formula  case  functional  remark  result
Al(CH3CH(CH2)CH3)(CH3) adsorbed on Al-terminated D023-ZrAl3(110)  -  rev-vdW-DF2  some starts fell apart, so it may be short-lived  q_ads (Bader) -0.52 e; ΔΦ upon adsorption (1 adsorbate per 1.47 nm²) -0.16 eV; highest harmonic wavenumber of the adsorbate 2993 cm-1
CoCl2 adsorbed on the mixed aluminum/cobalt-terminated (110) face of CoAl already covered with 5.5 C2H5 species per square nanometer  A = 0.91 nm²  rev-vdW-DF2  the layer rearranges into a higher form than its reference, and a lower one may exist; the search may have missed a lower arrangement of the layer  q_ads (Bader) -1.25 e; adsorption-induced work function shift Δφ 1.00 eV; highest harmonic wavenumber of the adsorbate 346 cm-1
SiCl4 adsorbed on Ru/Si-terminated CsCl-type RuSi(110) precovered with 6.2 CO per nm²  0.97 nm² cell  rev-vdW-DF2  -  q_ads (Bader) 0.00 e; adsorption-induced work function shift Δφ -0.21 eV; highest harmonic wavenumber of the adsorbate 601 cm-1
Pt(CH3)(cod) adsorbed on Pt(111)  cod: 1,5-cyclooctadiene  rev-vdW-DF2  -  q_ads (Bader) 0.49 e; ΔΦ upon adsorption (1 adsorbate per 1.69 nm²) -1.22 eV; highest harmonic wavenumber of the adsorbate 3059 cm-1
TiI4 adsorbed on Al-terminated Al3Ti(110) with 17.1 × 10¹⁴ atoms/cm² of predeposited Al  A = 1.4 nm²  rev-vdW-DF2  an adsorbed state may be short-lived; it may split as it lands  q_ads (Bader) -1.45 e; adsorption-induced work function shift Δφ 0.25 eV; highest harmonic wavenumber of the adsorbate 190 cm-1
CCHNH adsorbate on the Co/Si-terminated CoSi2(110) facet  -  rev-vdW-DF2  -  q_ads (Bader) -1.96 e; ΔΦ upon adsorption (1 adsorbate per 1.21 nm²) -0.39 eV; highest harmonic wavenumber of the adsorbate 3332 cm-1
ZnEt2 adsorbed on bare tetragonal SrTiO3(001), TiO2-ended  intact molecule, surface coverage 0.83 nm^-2  r2SCAN+rVV10  the real surface's reconstruction is left out; at best metastable, as a reacted form is lower in r2SCAN+rVV10  adsorbate net charge from Bader analysis 0.07 e; E_vac(after adsorption) − E_vac(before adsorption) -0.19 eV
CoCp(CO)2 adsorbed on bare GaN(10-10)  intact molecule, surface coverage 1.01 nm^-2  r2SCAN+rVV10  -  adsorbate net charge from Bader analysis -0.07 e; E_vac(after adsorption) − E_vac(before adsorption) -0.81 eV